First-principles data

gas-phase ligand exchange between VCl4 and BH3 to form VHCl3 and BH2Cl by PBE0-D3(BJ)//ωB97X-D3(BJ) (remark: not checked against measurements) => ΔrH(298 K) 32.4 kJ/mol
sapphire (Al2O3), Ge_Al-Zn_Al complex, charge +1, spin 1/2, about C1 symmetry, nucleus: O with 3 Al at 1.86 to 1.95 Å and 1 Zn at 1.92 Å, 3.93 Å from the atom with the most spin by HSE06 hybrid DFT => smallest-magnitude principal value of the ¹⁷O hyperfine tensor 5.38 MHz, intermediate-magnitude principal value of the ¹⁷O hyperfine tensor 5.43 MHz, largest-magnitude principal value of the ¹⁷O hyperfine tensor -79.9 MHz, core spin-polarisation contribution to A_iso(¹⁷O) 23.7 MHz
amorphous In-Ga-Zn oxide (In:Ga:Zn = 1:2:1), O atom (bonded to 2 Ga and 1 Zn at 1.85 to 1.97 Å), defect-free, quenched sample 6 by r2SCAN with semicore states (remark: such values missed their lab check; a learned potential made the glass) => oxygen-17 quadrupolar coupling C_Q 5.52 MHz
gaseous tBu-dad, name: 1,4-di-tert-butyl-1,4-diazabutadiene by binary-encounter-Bethe (BEB) theory on G0W0 levels//ωB97X-D3(BJ) (remark: not checked against measurements) => total electron-impact ionization cross section Q_ion(70 eV) 31.9 Å², total electron-impact ionization cross section Q_ion(100 eV) 31.1 Å², total electron-impact ionization cross section Q_ion(200 eV) 24.6 Å², total electron-impact ionization cross section Q_ion(500 eV) 14.4 Å², total electron-impact ionization cross section Q_ion(1000 eV) 8.72 Å²
bare InP(110), surface P atom (bonded to In, and to F and Cl of the adsorbate; 1.8 Å above the adsorbate-free surface's top heavy atom) beside reacted ClF3 (split into Cl (on In and P), 2 × F (on In) and F (on P)), coverage 0.68 per nm² by HSE06 ΔSCF on r2SCAN+rVV10 geometries (remark: its lab check passed, but had no case like this; other products may be lower; less sure, as electrons probably drifted into a level that the hole pulls down) => BE(P 2p3/2) relative to E_vac of the surface prior to adsorption (single-line experimental calibration) 136.72 eV, P 2p3/2 core-level shift with respect to the substrate line 3.38 eV
H_i in a-In-Sn-Zn-O (In:Sn:Zn = 4:1:1), independent structural model 4 with 150 atoms by HSE06 (relaxed in HSE06) + transition-state theory with r2SCAN prefactors (remark: a learned potential made the glass; the activation energy is too high, to judge by measurements on In-Ga-Zn oxides) => activation energy for defect diffusion (charge +1, 100–400 °C) 1.19 eV, log10 of the Arrhenius prefactor of the diffusivity in cm²/s for charge +1 between 100 and 400 °C -1.2
Ni2Al3 intermetallic (#164), free-standing 0.74 nm diameter [10-10] nanowire, periodic Al14Ni8 cell of 22 atoms, current parallel to the wire at 300 K, weighted by atomic-sphere projections by r2SCAN meta-GGA (remark: partly reconstructed from the ideal cut; a lower structure may have been missed; gapped, so only thermal carriers conduct and the value is very unsure) => G_undercoordinated/G_total (ballistic) 80.0 %
t-phase ZrO2 (P42/nmc) with 12.5% Sc (cation-site basis) and 3.12% compensating O vacancies (O-site basis), in-plane cell vectors of the polar phase's (111) plane scaled by -2% biaxial strain, own orientation of lowest energy, one special quasi-random Zr28Sc4O62 cell by r2SCAN+rVV10 => Born effective charge Z* of Sc (average) 3.95 e, Born effective charge Z* of Zr (average) 5.38 e, Born effective charge Z* of O (average) -2.68 e
fcc Cu Σ27 (115)[1-10] STGB with Ta, substituted for Cu, areal solute concentration 3.01 atoms/nm² by PBEsol + Landauer transport (remark: the same calculation in r2SCAN missed its lab check on pure metals' clean boundaries; may depend on the cell's size; may not be converged) => excess specific resistance relative to the clean boundary 0.335 fΩ m², ASR (area-specific resistance) 0.457 fΩ m², ⟨R⟩, average electron reflection probability 34.1 %, ballistic Landauer conductance per unit area 0.7464 ×10¹⁵ S/m²
inverse spinel Zn2SnO4 (#91), As_Sn by HSE06 hybrid DFT (remark: a further charge may be stable; this method missed its lab check) => highest stable charge q 1 e, lowest thermodynamically stable charge state 0.00 e
a Si vacancy near the interface of Si2N2O on Si(001), 5.2 Å into the Si from interface 1, at a site bonded to 4 Si by HISS (remark: one site in one model; shallow levels aren't counted; a nearby site is lower; a lower state of another sort isn't counted) => stable charge state at the Si VBM 1 e, equilibrium defect charge for the Fermi level at EC of Si -1 e
TiO2-terminated tetragonal SrTiO3 (001), originally clean, after adsorbing 9.9 HCl per square nanometre, simulation cell with a 1.21 nm² cross-section parallel to the surface by r2SCAN+rVV10 (remark: a rebuilt layer, which a real surface needn't reach) => average Bader charge, before surface modification, on surface Ti atoms that receive 1 added Cl 2.29 e, ⟨q_Bader⟩ after modification, surface Ti coordinated by 1 added Cl 2.31 e, avg. Ti-O back bond length, surface before modification, intact bonds, surface Ti with 1 added Cl 1.929 Å, mean d(Ti–O) of intact back bonds, post-modification, surface Ti with 1 added Cl 1.973 Å
SiH4* on Si-terminated NbSi2(10-12) precovered by N(CH3)2* at 3.9 nm⁻², 1.53 nm² of surface per periodic cell by rev-vdW-DF2 (remark: the layer rearranges into a higher form than its reference, and a lower one may exist; it may split as it lands) => shortest Si–Nb bond length between adsorbate and surface 2.63 Å, minimum Si-Si bond length between adsorbate and surface 2.72 Å, shortest H–Nb bond length between adsorbate and surface 1.86 Å, longest silicon-hydrogen bond length in the adsorbate 1.83 Å
BiSbTe3 (#10), Pb_Sb, ordered structure, atoms exchanged with the bulk elements by HSE06 hybrid DFT (remark: an unsure finite-size correction; not checked against measurements) => energy of defect formation with the Fermi level at the gap centre -0.64 eV, most stable charge state with the Fermi level at midgap -1 e, defect formation energy ΔHD,q (q = -1, EF = EV) -0.32 eV
Zn(C2H5)2(ads) on C2H5-precovered Mo(110) with a C2H5 areal density of 3.6 × 10^14 cm⁻², 1.12 nm² of surface per periodic cell by optB88-vdW//rev-vdW-DF2 (remark: the same calculation in rev-vdW-DF2 missed its lab check on clean surfaces; the layer rearranges into a higher form than its reference, and a lower one may exist; an adsorbed state may be short-lived; it may split as it lands) => adsorption energy difference from the bare surface (positive if weaker) 0.22 eV
OH/NH-terminated β-Si3N4(0001) (6.0/6.0 per nm²) after swapping 0.7 OH per nm² for Br, simulation cell with a 1.50 nm² cross-section parallel to the surface by r2SCAN+rVV10 (remark: the starting surface has a lower form) => average Bader charge, before surface modification, on surface Si atoms that receive 1 added Br 3.25 e, ⟨q_Bader⟩ after modification, surface Si coordinated by 1 added Br 3.12 e, avg. Si-N back bond length, surface before modification, intact bonds, surface Si with 1 added Br 1.724 Å, mean d(Si–N) of intact back bonds, post-modification, surface Si with 1 added Br 1.715 Å